Simulation summary

We ran HISS on Pb₃Sn₂S₄Se(100) in I4mm, #107 (film thickness 8.3 Å) and found that its electron affinity is 3.30 eV.
When the (001) surface of RbSrCl3 in Pnma (7.6 Å film) is calculated with r2SCAN+SOC, the electron affinity is 1.68 eV.
When Ga₄AlN₂As₃(112̄0) in R3m, #160 (film thickness 7.3 Å) is calculated with r²SCAN, the electron affinity is 3.85 eV.
When a free-standing 2D crystal of Hf₂S₃Se in Pm, #6 (1-layer slab) is calculated with MGGAC (remark: doubtful), the electron affinity is 5.17 eV.
When a free-standing 2D crystal of SnGeSe₂ in P2₁/m, #11 (2-layer stack) is calculated with vdW-DF-C09, the electron affinity is 3.64 eV.
When tetragonal YNbO₄(001) (film thickness 10.9 Å) is calculated with r²SCAN, the electron affinity is 3.39 eV.
When the (10-10) surface of CsIBr2 in R-3m (14.8 Å film) is calculated with GGA-PBEsol, the electron affinity is 3.98 eV.
When a free-standing 2D crystal of Nb₂Mo₃S₇Se₃ is calculated with HISS (remark: doubtful), the electron affinity is 5.90 eV.
When SrBiO₂Cl(010) in P2₁/m, #11 (film thickness 4.2 Å) is calculated with HSEsol, the electron affinity is 2.44 eV.
We ran HSE on K₅AuCl₄(010) in C2/m, #12 (film thickness 8.9 Å) and found that its electron affinity is 1.29 eV.
When AgCd₂GaSe₄(010) in Cm, #8 (film thickness 8.4 Å) is calculated with HSE03, the electron affinity is 4.12 eV.
When a free-standing 2D crystal of TeO₃ is calculated with HLE17, the electron affinity is 8.47 eV.
We ran GGA-PBEsol on TiSiC₂(100) in P4̄m2, #115 (film thickness 7.9 Å) and found that its electron affinity is 3.89 eV.
As measured, La2O3 (P-3m1) has an electron affinity of 1.9 eV. We ran LDA on the (10-11) surface of hexagonal La2O3 in P-3m1 (8.9 Å film) and found that its electron affinity is 1.28 eV.
When the (100) surface of ZrS2 in P21/m (4.8 Å film) is calculated with optB88-vdW, the electron affinity is 5.23 eV.
We ran LAK on ScGaN₂(101̄0) in R3̄m, #166 (film thickness 5.4 Å) and found that its electron affinity is 2.51 eV.